Computed values

FeAl$_3$ in P4$_2$/mnm, no. 136; r²SCAN; theoretical E$_g$^dir 0.88 eV